Calculated properties

Formula  System  Theory  Remark  ¹⁷O quadrupolar coupling constant C_Q [MHz]
low-density amorphous structure of InGaZnO4 at 5.53 grams per cubic centimetre  O atom (bonded to 1 In and 2 Ga at 1.85 to 2.12 Å), non-defective cell, melt-quench realization 7  HSE06 on r2SCAN geometries  such values missed their lab check; a learned potential made the glass  5.81